Simulation summary

RPA@PBEsol run on manganese iron cobalt silicide Mn2FeCo3Si6 (C2/m) (remark: doubtful: it includes the strain energy of another functional's geometry) finished: excess enthalpy over a mechanical mixture of P4/mmm MnCoSi2 and P4/mmm FeCoSi2 = -5.773 meV atom⁻¹